DFT results

We ran r2SCAN meta-GGA on Hf4AlC3 [P63/mmc] ((11-20) biaxial strain, ε = -1%) and found that its perpendicular strain ε_⊥ along the (11-20) normal is 0.460 %. When Ga7P4Sb3 [R3m] (+0.75% biaxial strain in the (11-20) plane) is calculated with r2SCAN meta-GGA, the perpendicular strain ε_⊥ along the (11-20) normal is -0.466 %. When rhombohedral divanadium trioxide ((11-20) biaxial strain, ε = +0.5%) is calculated with r2SCAN meta-GGA, the perpendicular strain ε_⊥ along the (11-20) normal is -0.764 %. We ran HSE06 hybrid DFT on Zr3Pt2NiGe3 [P3m1] ((11-20) biaxial strain, ε = -1%) and found that its perpendicular strain ε_⊥ along the (11-20) normal is 0.800 %. When 87R-carborundum [R3m] ((11-20) biaxial strain, ε = -2.4%) is calculated with HSE06 hybrid DFT, the perpendicular strain ε_⊥ along the (11-20) normal is 0.949 %. When ordered Sn0.5Ge0.4375Si0.0625 [P3m1] ((11-20) biaxial strain, ε = +1.5%) is calculated with r2SCAN meta-GGA, the perpendicular strain ε_⊥ along the (11-20) normal is -0.930 %. We ran r2SCAN meta-GGA on BaRh3Sn2 [P6/mmm] ((11-20) biaxial strain, ε = -3%) and found that its perpendicular strain ε_⊥ along the (11-20) normal is 2.881 %. When ordered Ge0.5Si3.5C [R3m] ((11-20) biaxial strain, ε = -1%) is calculated with r2SCAN meta-GGA, the perpendicular strain ε_⊥ along the (11-20) normal is 0.550 %.